Computed values

crystal & space group & method & remark & result \\
\hline
RhCdTlI$_6$ & P312, trigonal & DFT-HSE06 & - & enthalpy of formation -0.66 eV/atom \\
Al$_2$NiRu & Fm-3m, cubic & PET-OMat-S (machine-learned potential) & - & atomic volume 12.8 Å^3/atom \\
MoV & Pm-3m, cubic & DFT-PBEsol & without LO-TO splitting & ω$_{max}$(Γ) 301 cm^-1 \\
AlCoFeV & F-43m, cubic & DFT-PBEsol & - & net spin moment 0.23 μB/atom \\
CdBa$_2$O$_3$ & Immm, orthorhombic & MACE-MPA-0 (machine-learned potential) & without LO-TO splitting & ω$_{max}$(Γ) 352 cm^-1 \\
PbMgS$_2$ & C2/m, monoclinic & DFT-PBEsol & - & enthalpy of formation -0.97 eV/atom \\
ordered Sc$_{0.5}$In$_{0.25}$Al$_{0.25}$N & Cmmm, orthorhombic & DFT-PBEsol & - & incompressibility 209 GPa \\
In2Al3As3Bi2 & Imm2 & mBEEF & - & density of states within about 0.2 eV of the Fermi energy 0.065 states/eV per atom \\